Calculated properties

cobalt disilicide (CoSi₂) [#225], Li diffusion by exchange with a vacancy, Si-site substitutional–vacancy pair, vacancy also on the Si site | RPBE on r2SCAN geometries (remark: the same calculation in r2SCAN missed its lab check; an upper bound; a lower path may be missing) | Ea for diffusion at constant cv 1.34 eV
fluorine-passivated α-Al₂O₃(0001) with 15.3 fluorine atoms per nm², reaction Al(NMe2)* + F* + HNMe2(g) → Al(NMe2)2* + HF(g) at a top Al atom (originally bonded to 3 O and 3 F), lateral cell area of 1.37 nm² | r2SCAN+rVV10 (remark: not checked against measurements; a state may be metastable) | reaction energy for uptake of the ligand 2.70 eV